Calculated properties

compound; space group; case; functional; remark; defect formation enthalpy ΔH_f [eV]
tetragonal Sc₈SnSb₅; I4̄; neutral N interstitial, 28-atom cell, from the pure elements; LDA; doubtful: it includes the strain energy of another functional's geometry; -1.3
monoclinic Y₄Ir₄Ga; C2/m; neutral Ga-on-Ir antisite defect (10-fold site), 27-atom cell, from the pure elements; TM; doubtful: it includes the strain energy of another functional's geometry; 0.4
tetragonal SrNbO₃; I4/mcm; neutral H interstitial, 30-atom cell, from the pure elements; HSE06; doubtful: it includes the strain energy of another functional's geometry; 1.0
NbMo2ReS8; Pmm2; neutral Mo interstitial, 24-atom cell, from the pure elements; PET-OMAD-S (machine-learned potential); doubtful: it includes the strain energy of another functional's geometry; 0.2
rhombohedral Fe₇Rh; R3̄m; neutral Fe-site vacancy (next to 13 Fe and 1 Rh), 32-atom cell, Fe-rich; r2SCAN; -; 2.2
tetragonal Pt₉Pd₂Zn; P4/mmm; neutral Zn-site vacancy, 48-atom cell, from the pure elements; SevenNet-l3i5 (machine-learned potential); -; 2.0
tetragonal Ti₂NbCN₂; I4/mmm; neutral C self-interstitial, 30-atom cell, from the pure elements; PBEsol; -; 5.0
tetragonal Ag₄SnSe₅; I4/m; neutral Se-on-Ag antisite defect, 40-atom cell, from the pure elements; r2SCAN+SOC; doubtful: it includes the strain energy of another functional's geometry; 0.7
monoclinic In₄GaAs₄Sb; Cm; neutral As-site vacancy (site 2 of 4), 30-atom cell, from the pure elements; SevenNet-l3i5+D3(BJ) (machine-learned potential); -; 1.8
Ba2LaNbO6; P21/c; neutral Ba vacancy, 40-atom cell, from the pure elements; PBEsol; -; 8.0
orthorhombic ordered AlP₀.₅As₀.₅; Pca2₁; neutral Al-site vacancy (next to 3 As and 1 P), 32-atom cell, from the pure elements; PET-OMat-S+D3(BJ) (machine-learned potential); -; 2.9
MgCdZn2O4; Pmm2; neutral Mg vacancy, 32-atom cell, from the pure elements; HSE06; doubtful: it includes the strain energy of another functional's geometry; 9.4
monoclinic SrCuMnSe₃; P2₁/m; neutral Se-site vacancy (next to 3 Mn), 24-atom cell, from the pure elements; PBEsol; -; 1.4
Sc4AsTe4; C2/m; neutral Sc vacancy (next to 2 As and 4 Te), 27-atom cell, from the pure elements; PET-MAD-S 1.6 (machine-learned potential); -; 2.8
tetragonal Hf₂TiPt₉; P4/mmm; neutral Ti-on-Hf antisite defect, 24-atom cell, from the pure elements; PBEsol; -; 0.9
rhombohedral Ca₃LaNi₈; R3m; neutral Ca-site vacancy (next to 3 Ca, 1 La and 12 Ni), 36-atom cell, from the pure elements; HSE06; doubtful: it includes the strain energy of another functional's geometry; 0.2